crystal	space group	system	method	remark	result
Pd2ZnIn	P4/mmm	Mg substituting for In, 1 in 8	DFT-r2SCAN	-	average DOS within approximately ±0.4 eV of the Fermi level 0.357 states/eV per atom
PtTe2	P-3m1	Ge substituting for Pt, 1 in 9	DFT-PBEsol	-	average DOS within approximately ±0.4 eV of the Fermi level 0.381 states/eV per atom
ordered Hf0.5Zr0.5TaGe	I4mm, tetragonal	-	rev-vdW-DF2	-	average DOS within approximately ±0.4 eV of the Fermi level 0.496 states/eV per atom
Pd6NiAg2Sn3	C2/m, monoclinic	-	DFT-r2SCAN	doubtful: the average over energy may be far from the value at the Fermi level itself, and can even change the other way	average DOS within approximately ±0.4 eV of the Fermi level 0.411 states/eV per atom
Sr2Ti2O5	P4/mmm, tetragonal	-	DFT-HSE06	-	average DOS within approximately ±0.4 eV of the Fermi level 0.207 states/eV per atom
Ta4W3	I4/mmm, tetragonal	neutral vacancy on the W sublattice (next to 4 Ta and 4 W), 35-atom cell	BEEF-vdW	-	average DOS within approximately ±0.4 eV of the Fermi level 0.923 states/eV per atom
NbMoWCrN2	P4mm, tetragonal	-	DFT-r2SCAN	-	average DOS within approximately ±0.4 eV of the Fermi level 0.394 states/eV per atom; spin polarization near the Fermi level 10.99 %; maximum local spin moment 2.530 μ_B; enthalpy of mixing ΔH_mix from the P4mm end members NbMo2CrN2 and NbW2CrN2 -6.516 meV atom⁻¹
InSn2Te4	I-42d, tetragonal	-	DFT-HSE06	-	average DOS within approximately ±0.4 eV of the Fermi level 0.252 states/eV per atom
Y5Ir2Ga	Fmmm, orthorhombic	substitutional Zn impurity at the Ga site, 1 in 4	BEEF-vdW	-	average DOS within approximately ±0.4 eV of the Fermi level 0.943 states/eV per atom
HfFeIr2Co2Ga2	P-4m2, tetragonal	-	BEEF-vdW	-	average DOS within approximately ±0.4 eV of the Fermi level 0.494 states/eV per atom; spin polarization near the Fermi level -39.12 %; maximum local spin moment 2.709 μ_B
Sr3Pd	Cmcm, orthorhombic	substitutional Ba impurity at the Sr site (14-fold site), 1 in 18	DFT-r2SCAN	-	average DOS within approximately ±0.4 eV of the Fermi level 0.695 states/eV per atom
CaMg14Zr	P4/mmm, tetragonal	neutral vacancy on the Mg sublattice (site 1 of 5), 32-atom cell	r²SCAN-L	-	average DOS within approximately ±0.4 eV of the Fermi level 0.596 states/eV per atom
VSnS2Se2	P-3m1, trigonal	substitutional Cr impurity at the vanadium site, 1 in 4	r²SCAN+rVV10	-	average DOS within approximately ±0.4 eV of the Fermi level 0.303 states/eV per atom; spin polarization near the Fermi level 71.86 %; total spin magnetic moment of the cell 5.305 μ_B; maximum local spin moment 2.906 μ_B
Cr3GaC	Cmcm, orthorhombic	-	DFT-r2SCAN	doubtful	average DOS within approximately ±0.4 eV of the Fermi level 0.591 states/eV per atom; spin polarization near the Fermi level 5.11 %; maximum local spin moment 2.019 μ_B
Ca3Ag3Ga	P-1	Cd substituting for Ga, 1 in 4	DFT-HSE06	-	average DOS within approximately ±0.4 eV of the Fermi level 0.478 states/eV per atom
rock-salt ScS	Fm-3m	Mn substituting for Sc, 1 in 16	DFT-r2SCAN	-	average DOS within approximately ±0.4 eV of the Fermi level 0.508 states/eV per atom; spin polarization near the Fermi level -4.88 %; total spin magnetic moment of the cell 4.524 μ_B; maximum local spin moment 4.310 μ_B